formula, space group, case, method, remark, result
AgAlS2, R-3m, -, r²SCAN, -, heat of formation -0.88 eV/atom
MoW₄S₆Te₄, -, "chlorine incorporated on the sulfur sublattice (Cl_S) (site 2 of 6) in a sheet, on 1 of 18 sublattice sites", PBEsol, doubtful, substitution energy E_sub 1.30 eV
Au₇Pd₅, C2/m, -, r²SCAN, -, heat of formation -0.08 eV/atom
YLa₂Mg, P4mm, -, HSE12s, -, electronic density of states near the Fermi level (within about 0.4 eV) 1.153 states/eV per atom
CuAl7, P1, "neutral C interstitial, 32-atom cell, Cu-rich", r²SCAN, -, ΔEf 1.20 eV
Y₃Ca₂S₆, C2/m, -, HSE06, doubtful, electronic density of states near the Fermi level (within about 0.4 eV) 0.214 states/eV per atom
Cs2GeBr6, Fm-3m, "(110) surface, 3.8 Å film", HSE06, -, average nearest-neighbor distance ⟨dNN⟩ 2.745 Å; film thickness t from the outermost nuclear positions 3.549 Å; separation of the closest pair of atoms 2.494 Å
Ti₂ZrHfAs₂, I4mm, -, r2SCAN+SOC, -, electronic density of states near the Fermi level (within about 0.4 eV) 0.531 states/eV per atom
Ba₇Sb₄O, C2/m, "neutral antimony vacancy (V_Sb) (8-fold site), 36-atom simulation cell, with respect to the elemental phases", PBEsol, -, ΔEf 3.33 eV
Al₄GaIn₃As₈, Pm, "boron incorporated on the aluminum sublattice (B_Al) (site 2 of 4), doped with 12.5% boron", DD-r2SCANH, -, computed width of the largest electronic gap close to EF 1.555 eV; computed energy gap between occupied and unoccupied states 1.555 eV
SrLaAg10, Pmmm, -, HSE06, -, electronic density of states near the Fermi level (within about 0.4 eV) 0.417 states/eV per atom
Pt₃MnY₂Si₄, P-4m2, -, r2SCAN+rVV10, -, electronic density of states near the Fermi level (within about 0.4 eV) 0.482 states/eV per atom
Sc5Ga3, C2/m, "In substituting for Ga (site 2 of 2), 1 in 12", PBEsol, -, unit cell dimension a 8.034 Å; lattice parameter b 13.91 Å; cell parameter along the c axis 5.868 Å; average distance from the dopant site to its 9 nearest neighbors 3.006 Å; relative change in mean atomic volume 1.103 %
AlRh₂Ta, I4/mmm, -, SevenNet-l3i5 (machine-learned potential), -, heat of formation -0.80 eV/atom
Zn₆MgTe₇, R3m, "neutral tellurium vacancy (V_Te) (site 3 of 7), 42-atom simulation cell, with respect to the elemental phases", AM05, doubtful: it includes the strain energy of another functional's geometry, ΔEf 3.16 eV
MnCuTlSe₂, I-4m2, -, TM, not the ground state, maximum atom-resolved spin moment 4.158 Bohr magnetons
Fe₄ZrGe₂, P4₂/mnm, -, HSE06, -, net magnetic moment μ 1.61 μB per atom
NbSrNO₂, I4cm, -, r²SCAN, -, shear modulus (VRH average) 85.73 GPa; Hill-averaged Young's modulus 208.2 GPa; elastic stiffness c11 279.1 GPa; elastic stiffness c12 76.26 GPa; elastic stiffness c13 78.78 GPa; elastic stiffness c33 134.0 GPa
Al₂NP, R3m, -, PBEsol, -, bulk modulus B 114 GPa
Al₂Ga₄N₃As₃, R3, -, HSE06, -, electronic density of states near the Fermi level (within about 0.4 eV) 0.078 states/eV per atom
KAs4O6Br, P6/mmm, "neutral Br interstitial, 36-atom cell, from the pure elements", r²SCAN, -, ΔEf 1.61 eV
Ti₂ZrHf₂S₁₀, C2/m, "two-dimensional (2D) nanosheet, 1L", LDA, -, electron affinity χ 5.88 eV
ordered Sn₀.₀₆₂₅Ge₀.₀₆₂₅Si₀.₈₇₅, Cm, "neutral silicon vacancy (V_Si) (site 13 of 14), 48-atom simulation cell, with respect to the elemental phases", r2SCAN+rVV10, doubtful: it includes the strain energy of another functional's geometry, ΔEf 3.63 eV
IrRhZnAl, F-43m, "(110) surface, 10.5 Å film", OFR2, doubtful: it includes the strain energy of another functional's geometry, specific surface energy 2.18 J/m^2
CaMg2PBi, P3m1, "(11-20) surface, 8.9 Å film", PBEsol, -, specific surface energy 0.66 J/m^2
CuAg₃Co₃, R3m, -, PBEsol, -, net magnetic moment μ 0.71 μB per atom
SnAg₂S₂Te (100) surface, Cmc2₁, 6.1-Å-thick slab, r²SCAN, -, ionization energy 5.69 eV
B1 InAs, -, "tungsten incorporated on the indium sublattice (W_In), on 1 of 16 sublattice sites", r2SCAN+D3(BJ)-ATM, -, electronic density of states near the Fermi level (within about 0.4 eV) 0.409 states/eV per atom
RuMn₄Nb₅, P4/mmm, -, MACE-MPA-0 (machine-learned potential), without LO-TO splitting, highest phonon wavenumber at q = 0 (without LO–TO splitting) 269 1/cm
TiRu6Si5, Cmmm, -, r²SCAN, -, heat of formation -0.75 eV/atom
Al₅Pd₆, C2/m, "copper incorporated on the palladium sublattice (Cu_Pd) (13-fold site), on 1 of 18 sublattice sites", r2SCAN-L, -, electronic density of states near the Fermi level (within about 0.4 eV) 0.368 states/eV per atom
Pd₈As₂P, C2/m, -, r²SCAN, -, separation of the closest pair of atoms 2.392 Å